With r²SCAN, we obtain for the 121Sb Mössbauer spectrum of Au2SnSb [P4/mmm] a Sb isomer shift relative to InSb of -1.87 mm/s, a quadrupole coupling eQV_zz at the Sb site of -1.29 mm/s, a Vzz at the Sb nucleus of 2.94 ×10²¹ V/m² and a Sb quadrupolar asymmetry parameter ηQ of 0.00.
With r²SCAN+rVV10, we obtain for the 121Sb Mössbauer spectrum of GdSbSe [#129] a Sb isomer shift relative to InSb of -1.02 mm/s, a quadrupole coupling eQV_zz at the Sb site of 17.67 mm/s, a Vzz at the Sb nucleus of -40.3 ×10²¹ V/m² and a Sb quadrupolar asymmetry parameter ηQ of 0.00.
With r²SCAN+rVV10, we obtain for the 121Sb Mössbauer spectrum of LaPtSb [P63/mmc] a Sb isomer shift relative to InSb of 2.03 mm/s, a quadrupole coupling eQV_zz at the Sb site of 6.36 mm/s, a Vzz at the Sb nucleus of -14.5 ×10²¹ V/m² and a Sb quadrupolar asymmetry parameter ηQ of 0.00.
Calculations on the 121Sb Mössbauer spectrum of Ag6SbO6 [#163] with r²SCAN yield a Sb isomer shift relative to InSb of 7.19 mm/s, a quadrupole coupling eQV_zz at the Sb site of 0.41 mm/s, a Vzz at the Sb nucleus of -0.93 ×10²¹ V/m² and a Sb quadrupolar asymmetry parameter ηQ of 0.00.
Calculations on the 121Sb Mössbauer spectrum of BaSnSb [P4/nmm] with r²SCAN+rVV10 yield a Sb isomer shift relative to InSb of 0.22 mm/s, a quadrupole coupling eQV_zz at the Sb site of -9.82 mm/s, a Vzz at the Sb nucleus of 22.4 ×10²¹ V/m² and a Sb quadrupolar asymmetry parameter ηQ of 0.00.
With r²SCAN, we obtain for the 121Sb Mössbauer spectrum of Mg2Pd4SnSb [#166] a Sb isomer shift relative to InSb of 1.32 mm/s, a quadrupole coupling eQV_zz at the Sb site of -0.64 mm/s, a Vzz at the Sb nucleus of 1.47 ×10²¹ V/m² and a Sb quadrupolar asymmetry parameter ηQ of 0.00.
With r²SCAN+rVV10, we obtain for the 121Sb Mössbauer spectrum of Ba3Sb2 [#167] a Sb isomer shift relative to InSb of 1.01 mm/s, a quadrupole coupling eQV_zz at the Sb site of -0.84 mm/s, a Vzz at the Sb nucleus of 1.93 ×10²¹ V/m² and a Sb quadrupolar asymmetry parameter ηQ of 0.00.
Calculations on the 121Sb Mössbauer spectrum of RbGeSbS4 [#14] with r²SCAN+rVV10 yield a Sb isomer shift relative to InSb of -6.08 mm/s, a quadrupole coupling eQV_zz at the Sb site of 7.65 mm/s, a Vzz at the Sb nucleus of -17.5 ×10²¹ V/m² and a Sb quadrupolar asymmetry parameter ηQ of 0.19.
With r²SCAN, we obtain for the 121Sb Mössbauer spectrum of Sr2Pd4Ga3Sb [#115] a Sb isomer shift relative to InSb of 0.76 mm/s, a quadrupole coupling eQV_zz at the Sb site of 6.63 mm/s, a Vzz at the Sb nucleus of -15.1 ×10²¹ V/m² and a Sb quadrupolar asymmetry parameter ηQ of 0.00.
With r²SCAN, we obtain for the 121Sb Mössbauer spectrum of tetragonal double perovskite Sr2GaSbO6 a Sb isomer shift relative to InSb of 8.62 mm/s, a quadrupole coupling eQV_zz at the Sb site of -0.14 mm/s, a Vzz at the Sb nucleus of 0.32 ×10²¹ V/m² and a Sb quadrupolar asymmetry parameter ηQ of 0.00.
Calculations on the 121Sb Mössbauer spectrum of LaGeSbO6 [#149] with r²SCAN yield a Sb isomer shift relative to InSb of 8.06 mm/s, a quadrupole coupling eQV_zz at the Sb site of -1.65 mm/s, a Vzz at the Sb nucleus of 3.76 ×10²¹ V/m² and a Sb quadrupolar asymmetry parameter ηQ of 0.00.
Calculations on the 121Sb Mössbauer spectrum of rhombohedral double perovskite Ba2BiSbO6 with r²SCAN yield a Sb isomer shift relative to InSb of 7.49 mm/s, a quadrupole coupling eQV_zz at the Sb site of -0.05 mm/s, a Vzz at the Sb nucleus of 0.115 ×10²¹ V/m² and a Sb quadrupolar asymmetry parameter ηQ of 0.00.
Calculations on the 121Sb Mössbauer spectrum of HgBiSb [#107] with r²SCAN+rVV10 yield a Sb isomer shift relative to InSb of -3.04 mm/s, a quadrupole coupling eQV_zz at the Sb site of 3.32 mm/s, a Vzz at the Sb nucleus of -7.58 ×10²¹ V/m² and a Sb quadrupolar asymmetry parameter ηQ of 0.00.
Calculations on the 121Sb Mössbauer spectrum of Sr3Rh4Sb4 [#217] with r²SCAN yield a Sb isomer shift relative to InSb of 1.55 mm/s, a quadrupole coupling eQV_zz at the Sb site of 6.61 mm/s, a Vzz at the Sb nucleus of -15.1 ×10²¹ V/m² and a Sb quadrupolar asymmetry parameter ηQ of 0.00.
Calculations on the 121Sb Mössbauer spectrum of Zr2Rh5Sb [#55] with r²SCAN yield a Sb isomer shift relative to InSb of 3.19 mm/s, a quadrupole coupling eQV_zz at the Sb site of -4.27 mm/s, a Vzz at the Sb nucleus of 9.75 ×10²¹ V/m² and a Sb quadrupolar asymmetry parameter ηQ of 0.69.
Calculations on the 121Sb Mössbauer spectrum of Ga2GeSb [#122] with r²SCAN+rVV10 yield a Sb isomer shift relative to InSb of 0.02 mm/s, a quadrupole coupling eQV_zz at the Sb site of -0.06 mm/s, a Vzz at the Sb nucleus of 0.142 ×10²¹ V/m² and a Sb quadrupolar asymmetry parameter ηQ of 0.00.